{"compound": "dinickel silicide (Ni2Si)", "space_group": "Pnma", "system": "solute Mo atoms, chemical-potential range limited by precipitation of the pure elements or by vacancies forming spontaneously, without other compounds as competing phases", "method": "r²SCAN", "remark": "this method missed its lab check", "equilibrium activation energy of diffusion by Ni vacancies, from its most stable site (Ni-rich) [eV]": 2.85, "equilibrium activation energy of diffusion by Ni vacancies, from its most stable site (Si-rich) [eV]": 2.06}